Calculated properties

When hafnium tin oxide (Hf3SnO8) [Amm2] is calculated with DFT-PBEsol, the calculated band-gap energy is 2.97 eV.
We ran SCAN on indium gold antimonide (In2AuSb3) [P-3m1] and found that its calculated band-gap energy is 0.00 eV.
When Ga2SeS [P3m1] is calculated with rev-vdW-DF2, the calculated band-gap energy is 0.83 eV.
When a nanosheet of tin platinum sulfide (SnPt2S6) is calculated with WC, the calculated band-gap energy is 1.93 eV.
When TaCr2MoCN3 [P3m1] is calculated with DFT-PBE, the calculated band-gap energy is 0.00 eV.
Measurements on ZnGeN2 (Pna21) find a band gap of 3.2 eV. We ran r²SCAN+D3(BJ)-ATM on ZnGeN2 [P-6m2] and found that its calculated band-gap energy is 0.00 eV.
We ran DFT-PBEsol on Pb2Hg2SeSTe2 [Pmm2] and found that its calculated band-gap energy is 0.00 eV.
In the lab, GeSb4Te7 (amorphous) shows an optical gap of 0.5 eV (film, optical transmission). We ran DFT (LDA) on hexagonal GST-147 [P-3m1] (-2.4% biaxial strain in the (0001) plane) and found that its calculated band-gap energy is 0.00 eV.
We ran DFT-PBEsol on Ta4Ru2N3 [C2/m] (+1.5% biaxial strain in the (001) plane, other dimensions held) and found that its calculated band-gap energy is 0.00 eV.
When cadmium tin magnesium oxide (CdSnMgO3) [P4mm] is calculated with HSE06@PBE, the calculated band-gap energy is 1.35 eV.
When a nanosheet of mercury zinc chloride (HgZnCl4) (+3% uniaxial strain in its plane, at right angles to a shortest lattice vector, other dimensions held) is calculated with revPBE, the calculated band-gap energy is 2.56 eV.
When a nanosheet of SbNbC2 (-1.2% uniaxial strain in its plane, at right angles to a shortest lattice vector) is calculated with HSE06@PBE, the calculated band-gap energy is 1.30 eV.